DFT results

BaPdAuZn (R3m)
functional: r2SCAN meta-GGA
average Bader volume of Ba: 28.4 Å3
average Bader volume of Pd: 24.4 Å3
average Bader volume of Au: 27.9 Å3
average Bader volume of Zn: 17.1 Å3

Ba3BiO6Rb (R-3c, #167)
functional: r2SCAN meta-GGA
average Bader volume of Rb: 23.1 Å3
average Bader volume of Ba: 24.8 Å3
average Bader volume of Bi: 12.6 Å3
average Bader volume of O: 15.7 Å3